Calculated properties

crystal & system & theory & remark & result \\
\hline
GaAs (gallium(III) arsenide) & N$_\text{As}$–H$_\text{i}$ complex, charge +1, atom: Ga with 1 N at 2.07 Å and 3 As at 2.44 to 2.51 Å, 2.1 Å from the defect & r2SCAN ΔSCF & such values missed their lab check, which had only other elements; one k-point can split like atoms by about 0.3 eV & core-level Ga 2p binding-energy shift (relative to the perfect crystal) 0.52 eV; initial-state part of the Ga 2p shift (relative to the perfect crystal) 0.37 eV; final-state (screening) part of the Ga 2p shift (relative to the perfect crystal) 0.15 eV \\
aluminum replacing one silicon atom in the outermost layer of the (0001) surface of Ti$_{5}$Si$_{3}$ terminated by silicon and titanium & - & BEEF-vdW on rescaled rev-vdW-DF2 geometries & the same calculation in rev-vdW-DF2 missed its lab check on pure metals & substitution energy (Al taken from solid Al, Si returned to solid Si) 1.30 eV; segregation energy (from the like site 5.1 Å deep, negative if this site is favored) -0.02 eV \\